Calculated properties

## Si-terminated IrSi(011) (axes b < a < c) with 15.3 Si per nm² preadsorbed plus adsorbed atomic Ir, supercell area of 1.57 nm²
RPBE//rev-vdW-DF2 results
remark: the same calculation in rev-vdW-DF2 missed its lab check on clean surfaces; the surface itself rearranges; an adsorbed state may be short-lived; the layer is metastable
formation energy against Ir(s): -1.12 eV
weakening of adsorption relative to the clean surface (positive if weaker): -2.20 eV

## CH3CHOH* on hfac-precovered Ru(0001) (1.3 hfac/nm²), 1.59 nm² cell, hfac: hexafluoroacetylacetonate
optB88-vdW//rev-vdW-DF2 results
remark: the same calculation in rev-vdW-DF2 missed its lab check on clean surfaces
reaction energy to form it from the gases CH4, H2O and H2: 0.93 eV